Simulation summary

When the intermediate in the aqueous oxidation of the Ge-Si bond of Ge(SiH3)2F-SiH3 (a cluster model of SiGe) by peracetic acid (3 further explicit waters, etchant at 1 mol/L, multistep oxidation; at this point: with the bond whole) is calculated with B3LYP-D4/C-PCM, the length of the Ge–Si bond to the leaving group is 2.411 Å.

When the first intermediate of Ge–Si bond scission in Ge(OH)$_3$-SiH$_3$ (SiGe cluster model) by aqueous HF$_2$⁻ (3 further explicit waters, etchant at 1 mol/L, associative path; at this point: adduct) is calculated with B3LYP-D4/C-PCM, the length of the Ge–Si bond to the leaving group is 2.389 Å, the interatomic distance between Ge and F in the new bond is 1.972 Å and the bond angle between the newly attached and departing groups is 88 deg.

When TS1 for Ge–Si cleavage by HF in the SiGe cluster model Ge(OH)$_3$-SiH$_3$ in aqueous solution (3 further explicit waters, etchant at 1 mol/L, associative path; at this point: Ge-F forms and 2 H transfers) is calculated with B3LYP-D4/C-PCM, the length of the Ge–Si bond to the leaving group is 2.384 Å, the absolute value of the imaginary frequency is 633 cm^-1, the length of the forming Ge–F bond is 2.483 Å and the attack angle relative to the bond to the leaving group is 75 deg.

We ran B3LYP-D4/C-PCM on the third transition state in the aqueous oxidation of the Ge-Si bond of GeHF2-SiH3 (a cluster model of SiGe) by HO2⁻ (3 further explicit waters, etchant at 1 mol/L, multistep oxidation; at this point: Ge-O forms and O-O breaks) and found that its length of the Ge–Si bond to the leaving group is 4.563 Å, its absolute value of the imaginary frequency is 428 cm^-1, its length of the forming Ge–O bond is 2.572 Å and its attack angle relative to the bond to the leaving group is 27 deg.